Calculated properties

Q: What does r2SCAN meta-GGA give for a polar-face SiO2/4H-SiC structure with one Si atom near the interface replaced by C (SiO2 on carbon-face (000-1) 4H-SiC, site in the SiC 1.4 Å away from interface 2, with 4 nearest-neighbour C) (remark: one site in one model; includes a wider rearrangement of the stack; the same calculation in HSE06 missed its lab check)?
A: The transition level above valence band of 4H-SiC (+2/0) is 0.19 eV.